chalcopyrite BeSiAs₂ in I4̄2d | PBEsol | volume 18.8 Å³ per atom
orthorhombic GeMoS₄ in Imma | PBEsol | volume 19.4 Å³ per atom
Ti4VCN4 in R3m, +0.75% biaxial strain in the (0001) plane | SevenNet-l3i5 (machine-learned potential) | volume 9.6 Å³ per atom
cubic TlMnF₄ in P4̄3m | revPBE | largest spin moment on one atom 3.747 μB; vs measured: TlMnF4 (phase not stated): ordered moment = 3.13 μB (for Mn, 1.34 K, neutron powder diffraction)